Computed values

Within DFT (LDA), trigonal Ga$_3$B$_5$N$_6$P$_2$ (P3m1) (remark: doubtful: it includes the strain energy of another functional's geometry) is found to have a heat of formation of 0.17 eV/atom. InGaAs2 (P3m1) was studied in DFT (PBEsol), where its heat of formation equals -0.22 eV/atom. Within DFT (PBE), tetragonal cesium lanthanum hafnium oxide CsLaHf$_2$O$_6$ (P4/mmm) is found to have a heat of formation of -3.23 eV/atom. TaTiS4 (P-6m2) was studied in PBE+D3(BJ), where its heat of formation equals -1.21 eV/atom. Within PET-OMAD-S (machine-learned potential), rhombohedral SnZnSeTe (R3m) is found to have a heat of formation of -0.31 eV/atom. Within r2SCAN+rVV10, cubic ReAg intermetallic (Pm$\bar{3}$m) is found to have a heat of formation of 1.28 eV/atom. Within SevenNet-l3i5 (machine-learned potential), rhombohedral ordered Hf$_{0.4}$Zr$_{0.4}$Ti$_{0.2}$S$_2$ (R$\bar{3}$m) is found to have a heat of formation of -1.26 eV/atom. cubic Y$_4$PTe$_3$ (Pm$\bar{3}$m) was studied in PET-MAD-S 1.6 (machine-learned potential), where its heat of formation equals -1.56 eV/atom. tetragonal KAg$_2$SbTe$_4$ (I$\bar{4}$2m) was studied in DFT (PBEsol), where its heat of formation equals -0.15 eV/atom. trigonal ordered Ga$_{0.5}$Al$_{0.5}$P$_{0.5}$Sb$_{0.5}$ (P3m1) was studied in PET-OMat-S (machine-learned potential), where its heat of formation equals -0.26 eV/atom. Within DFT (PBE), Hf4TiTa5Si6 (P3) (remark: doubtful: it includes the strain energy of another functional's geometry) is found to have a heat of formation of -0.64 eV/atom. Within optB88-vdW, hexagonal tungsten rhenium selenide WReSe$_4$ (P$\bar{6}$m2) is found to have a heat of formation of -0.29 eV/atom. tetragonal copper aluminum oxide CuAlO$_2$ (P4/mmm) was studied in PBE+D3(BJ), where its heat of formation equals -1.33 eV/atom. Within SevenNet-0 (machine-learned potential), cubic AuGaAl intermetallic (F$\bar{4}$3m) is found to have a heat of formation of -0.34 eV/atom. Within DFT (PBE), cubic FePtNi$_2$ intermetallic (F$\bar{4}$3m) (remark: doubtful: it includes the strain energy of another functional's geometry) is found to have a heat of formation of 0.26 eV/atom. Within SevenNet-0 (machine-learned potential), Sn2ZrTiO6 (I4mm) is found to have a heat of formation of -2.37 eV/atom.